Compound & Space group & System & Method & Remark & Result \\
\hline
HfC & Fm-3m & dissolved Cr, rich limits set by the pure elements or spontaneous vacancies, ignoring other compounds & optB86b-vdW on r²SCAN geometries & the same calculation in r2SCAN missed its lab check; this route is in doubt & activation energy for Hf-vacancy-mediated diffusion at equilibrium under Hf-rich conditions, referenced to the most stable site 12.12 eV; activation energy for Hf-vacancy-mediated diffusion at equilibrium under C-rich conditions, referenced to the most stable site 10.70 eV \\
HfB$_2$ (hafnium diboride) & P6/mmm & yttrium impurity atoms dissolved, Δμ$_i$ ≤ 0 and vacancy E$_f$ ≥ 0 as the only bounds on the rich limits, no limits from other compounds & optB86b-vdW on r²SCAN geometries & the same calculation in r2SCAN missed its lab check; may not be converged with the cell's size; this route is in doubt & activation energy for Hf-vacancy-mediated diffusion at equilibrium under Hf-rich conditions, referenced to the most stable site 11.34 eV; activation energy for Hf-vacancy-mediated diffusion at equilibrium under B-rich conditions, referenced to the most stable site 8.21 eV \\